α-cristobalite SiO2(101) with 4.9 single silanols per nm², band of the O-H stretch of weakly hydrogen-bonded OH bonded to Si (one mode per cell) at the reacting site before the step O-Ru(C5H5)* + H2O → O-Ru(OH)* + CpH (earlier: RuCp2 binds at O-H and loses Cp as CpH), 1.6 nm² cell by r2SCAN+rVV10 → average length of the stretching bonds 0.969 Å, Cartesian interatomic force constant along the bond 46.7 eV/Å², hydrogen-to-oxygen distance in the hydrogen bond 2.22 Å